{"compound": "Zn5SeTe4", "space_group": "I-4m2, no. 119", "method": "PET-OMat-S (machine-learned potential)", "atomic volume [Å^3/atom]": 28.3}
{"compound": "Ir3TiSc2", "space_group": "P2/m, no. 10", "method": "rev-vdW-DF2", "calculated energy gap [eV]": 0.00}
{"compound": "PbSr2Ge3Sb3As", "space_group": "Cm, no. 8", "method": "MACE-MPA-0 (machine-learned potential)", "highest Gamma-point phonon wavenumber of the calculated cell [cm^-1]": 160.2, "energy relative to the composition-weighted average of Sr2Ge4Sb3As and Sr2Pb4Sb3As in their Cm forms [meV/atom]": 25.10}
{"compound": "AlW", "space_group": "Fd-3m, no. 227", "method": "DFT-LDA", "remark": "without LO-TO splitting", "top zone-centre optical mode [cm^-1]": 356}
{"compound": "Ti3S5Te", "space_group": "P31m, no. 157", "method": "r2SCAN+rVV10", "mean density of states in a window of roughly ±0.2 eV centred on E_F [states/eV per atom]": 0.152}
{"compound": "Hg6SeS5", "space_group": "P1, no. 1", "method": "r2SCAN+D3(BJ)", "remark": "doubtful", "m_h* (harmonic average over directions) [m_0]": 1.170}
{"compound": "Al2GaInP2Sb2", "space_group": "P2, no. 3", "system": "(001) plane strained biaxially by +1.2%", "method": "hybrid DFT (HSE06)", "wavenumber of the lowest-lying optical phonon at the Brillouin zone centre (negative if imaginary) [cm^-1]": 63.21}
{"compound": "BiBa2SbO6", "space_group": "C2/m, no. 12", "system": "+1% axial strain in the [100] direction", "method": "BLYP+D3", "calculated smallest direct gap [eV]": 1.917}